| compound | space group | case | theory | remark | result |
|---|---|---|---|---|---|
| wurtzite AlN | P63mc | Li on Al's site | HSE | a charge may not be stable | highest thermodynamically stable charge state 4 e |
| gaseous HCOCl⁺ | - | doublet, cation of: formyl chloride | ωB97X-D3(BJ) | - | ZPE 0.478 eV |
| monoclinic ZrO2 | P21/c | As on O's site, charge +2, spin 1/2, on the O site with 3 Zr at a mean 2.09 Å, about C1 symmetry | DD-PBE0 on HSE06 geometries | this charge is never the stable one | total net spin on arsenic atoms 0.51 electrons; total net spin on oxygen atoms 0.32 electrons; total net spin on zirconium atoms 0.17 electrons |
| SiH₃N(CH₃)₂* → N(CH₃)₂* + SiH₃* on Ru/Si-terminated RuSi(110) with the CsCl structure | - | - | optB88-vdW//rev-vdW-DF2 | the same calculation in rev-vdW-DF2 missed its lab check; the saddle has no imaginary mode on a rigid slab; it probably has a faster way to split | barrier height from the adsorbed reactant to the transition state 1.02 eV; energy of the activated complex relative to the reactant in the gas phase -0.92 eV |
| an isolated pair of neutral Ni and Sr atoms | - | lowest electronic state found, head-on collision, by centre-of-mass energy | scalar-relativistic PBE0 | not checked against measurements | distance of closest approach at 1 eV 1.780 angstrom; distance of closest approach at 3 eV 1.650 angstrom; distance of closest approach at 10 eV 1.458 angstrom; distance of closest approach at 30 eV 1.252 angstrom; distance of closest approach at 100 eV 1.008 angstrom; distance of closest approach at 300 eV 0.800 angstrom |
| the gas-phase dissociative ionization e⁻ + SnFI3 → SnFI2 + I⁺ + 2 e⁻ | - | - | CCSD(T)//ωB97X-D3(BJ) | not checked against measurements | thermochemical onset at 0 K 12.58 eV |
| amorphous Al2O3 with 7.2 OH per nm² | - | O atom (in a molecule with no bond to the surface; bonded to Ru; one of 4 alike) of intact adsorbed RuO4, coverage 0.90 per nm² | r2SCAN ΔSCF on r2SCAN+rVV10 geometries | not checked against measurements; one small patch, and a learned potential made the glass; the surface is metastable, as it has a lower form | initial-state contribution to the oxygen 1s chemical shift from oxygen bonded to ruthenium in RuO₄ vapour -0.64 eV |
| methyl-terminated amorphous SiO₂ with residual OH (2.8 Si-CH₃ and 1.4 OH per nm²), a model of SiOCH | - | reaction O-H* + APTES → O-Si(OEt)2(C3H8N)* + EtOH (APTES = (3-aminopropyl)triethoxysilane), 1.45 nm² cell | r2SCAN+rVV10 | not checked against measurements; one patch of a glass that a learned potential made; the slab may have a lower form | adsorbed-product state energy with respect to the isolated reactants -1.07 eV; energy of the separated products relative to the separated reactants -0.53 eV; reaction energy including product desorption, relative to the separated reactants, with the surface annealed -0.85 eV; product desorption energy 0.53 eV |
| an O vacancy near the interface of amorphous Al2O3 on amorphous In3GaZn2O8 | - | 1.3 Å into the amorphous Al2O3 from interface 1 | HISS | one site in one model; one charge is only metastable; the same calculation in HSE06 missed its lab check | ε(+1/0) − E_VBM, a-In₃GaZn₂O₈ 3.37 eV |
| interstitial H in amorphous Ga-Zn-O with an Ga/Zn atomic ratio of 2/1 | - | - | HSE | a learned potential made the glass; not checked against measurements; the RPA puts such levels lower in energy | standard deviation of the (+1/-1) charge transition level over sites 0.19 eV; standard deviation of the (+1/-1) charge transition level over sites, after any downhill hop in each charge state 0.20 eV; RMS deviation of the transition level E(+1/-1) from its site average (only the hydride considered at q = -1) 0.21 eV |
| gas-phase reaction SnEt4 + NH3 → SnEt3(NH2) + C2H6 | - | - | ωB97M(2)//PBE0-D3(BJ) | not checked against measurements; the barrier from the reactants' complex may be much higher | one-step enthalpic barrier at 298 K, measured from the isolated reactants 175.2 kJ mol⁻¹ |
| Ir | No. 225 | Cl–vacancy complex, Cl next to 9 Ir | r²SCAN | - | smallest ħω of the three localized Cl modes in a rigid host lattice 24 meV; second-lowest of the three local vibrational mode energies of Cl (host atoms fixed) 24 meV; energy of the highest of the three local vibrational modes of Cl in a frozen host lattice 33 meV |
| ordered In₀.₇₅Al₀.₂₅As | No. 215 | F replacing As (F_As), an ordered alloy | r2SCAN+rVV10 | - | Q_Bader(F), q = +2 -0.93 e; Q_Bader(F), q = 0 -0.95 e |
| 3C-SiC | - | Gd replacing C (Gd_C), charge +3, Gd relaxed off the site | GGA-PBEsol | from a small supercell, whose images affect the defect strongly | Gd–Si distance for the 2 nearest Si atoms among the neighbors of Gd and of its initial site 2.47 angstrom; Gd–Si stretching force constant for the 2 nearest Si atoms among the neighbors of Gd and of its initial site 13.5 eV/Å²; Gd–C distance for the 4 nearest C atoms among the neighbors of Gd and of its initial site 2.53 angstrom; Gd–C stretching force constant for the 4 nearest C atoms among the neighbors of Gd and of its initial site 2.8 eV/Å²; gadolinium–silicon separation for the 3rd to 4th closest Si atoms in the combined coordination environment of Gd and its starting site 2.78 angstrom; Gd–Si bond-stretching force constant (3rd to 4th closest Si atoms among the neighbours of Gd and of its original site) 6.5 eV/Å² |
| LaPdPb | No. 189 | r2SCAN structure | r²SCAN | - | ρ₀λ product along a (constant mean free path approximation) 60.8 ×10⁻¹⁶ Ω m²; product of bulk resistivity and electron mean free path for current along c, with constant mean free path 25.1 ×10⁻¹⁶ Ω m²; resistivity times electron mean free path (same λ for all states, from the directional mean of the conductivity) 41.2 ×10⁻¹⁶ Ω m² |
| the reaction HCl* + O* → OH* + Cl* on Ni/Si-terminated NiSi(010) (axes b < a < c) | - | - | optB88-vdW//rev-vdW-DF2 | not checked against measurements | ΔE_rxn (species adsorbed separately) -1.02 eV |
| α-TeO₂ | No. 92 | W interstitial (Wᵢ) | HSE | this charge state isn't settled | minimum W–O interatomic distance in charge state +5 1.77 angstrom; minimum W–O interatomic distance in charge state +4 1.75 angstrom; minimum W–O interatomic distance in charge state +3 1.79 angstrom; minimum W–O interatomic distance in charge state 0 1.80 angstrom |
| CH₃CH(CH₃)CH₃(ads) → CH₃C(CH₃)CH₃(ads) + H(ads) on Al-terminated RuAl(100) | - | - | rev-vdW-DF2 | - | d(C–H) at the transition state for the bond being cleaved 1.59 angstrom; TS imaginary mode frequency with a frozen slab (absolute value) 1280 cm-1; net QTAIM charge on the adsorbate in the transition state -0.69 e; zero-point energy correction to the forward activation energy -0.18 eV |
| Mo₂N | No. 141 | Mo lattice sites left vacant at random, 3.1 per 100 lattice sites, or 5% of the Mo sites | LDA on PBEsol geometries | the perfect host distorts too; even the perfect host changes shape in PBEsol, so it may not keep this structure | Fermi-level DOS per atom 0.54 states/(eV atom) |
| reaction Rh(Cp)* → Rh(cyclo[CCHCHCHCH])* + H* on Al/Rh-terminated RhAl(110) | - | - | harmonic transition-state theory on rev-vdW-DF2 | this method missed its lab check on barriers | log10 k_fwd (s⁻¹) at 200 °C -0.3; log10 k_fwd (s⁻¹) at 300 °C 1.9; log10 k_fwd (s⁻¹) at 400 °C 3.5; log10 of the reverse reaction rate per site in s⁻¹ at unit coverages and 300 °C 7.5 |
| CO-covered W(110) | - | 1.14 nm² cell | r2SCAN+rVV10//rev-vdW-DF2 | at best metastable in rev-vdW-DF2; a forced packing, past saturation | coverage-averaged adsorption energy at 18.4/nm², per adsorbate, negative when stable -1.03 eV |
| magnesium–xenon neutral-atom pair in isolation | - | lowest electronic state found, relative to the separate atoms | scalar-relativistic r2SCAN | not checked against measurements | pair potential V(r) at r = 0.5 Å 1234.5 eV; pair potential V(r) at r = 0.6 Å 735.5 eV; pair potential V(r) at r = 0.7 Å 456.9 eV; pair potential V(r) at r = 0.8 Å 284.9 eV; pair potential V(r) at r = 0.9 Å 182.4 eV; pair potential V(r) at r = 1 Å 121.7 eV |
| the reaction CHOH* → CH* + OH* on Al/Co-terminated CoAl(110) | - | - | r2SCAN+rVV10//rev-vdW-DF2 | the same calculation in rev-vdW-DF2 missed its lab check; the slab's lower magnetic state isn't used | barrier height from the adsorbed reactant to the transition state 0.04 eV |
| Si substituting for Mo at the coincidence interface of tetragonal MoSi2(110) with bcc Ta(110) | - | one antisite atom per 1.06 nm², matched at 3:7 surface cells, rotated by 24.7°, Ta strained by 1.4% and -3.1% | r²SCAN | not checked against measurements; an idealized interface, with no sites tried inside the Ta | lowest segregation energy, referenced to a substitutional site in bulk MoSi₂ (negative values favour segregation) -3.46 eV |
| P21/c-phase HfO₂ with 12.5% of the cation sites taken by Al and 6.25% of the anion sites taken by F | - | stress-free, one quasi-random Hf28Al4O60F4 cell | GGA-PBEsol | not checked against measurements | mean optical dielectric constant 4.65 |
| amorphous SiCN:H with a hydrogen content of 39 at.% (simulation cell Si₃₆N₂₂C₂₈H₅₄) | - | reaction Si-C + NH3 → Si-NH2 + H-C of one molecule with one Si-C bond, at one 1.85 Å bond picked as typical, with the attacked Si bonded to 1 N and 3 C, and the leaving C to 1 H and 3 Si at angles of 104°, 111° and 116° to the bond, at the transition state | r2SCAN+rVV10 | the glass is a bond-switching model | Bader charge on Si at the site of attack 2.89 e; net Bader charge on the departing C -1.93 e; net Bader charge on the reacting molecule's N -1.51 e; Bader charge of the transferred hydrogen 0.48 e |
| zinc blende Ge₀.₅Si₀.₅ | - | Nb replacing Ge (Nb_Ge), ordered model, charge -1, 2 unpaired electrons, no free-carrier scattering, 1e20 defects/cm³ | PBEsol (partly with r2SCAN force constants) + T-matrix and Boltzmann transport | the same calculation in r2SCAN missed its lab check on dopants that give free carriers; leaves out scattering by the defect's spin or reorientation; from a small supercell, whose images affect the defect strongly; the real, disordered material conducts heat much less well | suppression of the phonon thermal conductivity at 300 K 61 %; Δ(1/κ) at 300 K 15 m K/kW |
| Ru | No. 225 | in tension along [111], other stresses relaxed | r²SCAN | not checked against measurements; in r2SCAN an instability sets in before the peak | engineering strain at the peak of the tensile stress–strain curve 20 % |
| NiCuSb₂ | No. 164 | - | r2SCAN with spin–orbit coupling + Boltzmann transport | the same calculation in r2SCAN missed its lab check | ρa(673 K), phonon-limited 19.0 uOhm cm; ρc(673 K), phonon-limited 32.9 uOhm cm; directionally averaged electron-phonon resistivity at 673 K 22.1 uOhm cm |
| the reaction CH2NCH2* + O* → CH2NCH* + OH* on Cu(111) | - | - | rev-vdW-DF2 | not checked against measurements | ΔE_rxn (species adsorbed separately) 0.06 eV |
| solid C8H12Si (SMILES C=C[Si](C=C)(C=C)C=C) | - | molecular crystal, space group Pbca, 8 formula units per primitive cell | rev-vdW-DF2 | this method missed its lab check on differences between like compounds; probably too high, as the crystal has no thermal expansion or disorder | sublimation entropy ΔS_sub at 298 K and 1 bar 204 J/(mol K) |
| CoCl + NH₂ dissociation channel of the isolated CoCl(NH₂) molecule | - | - | CCSD(T)//ωB97X-D3(BJ) | not checked against measurements; spin-contaminated | bond dissociation energy at 0 K 3.61 eV |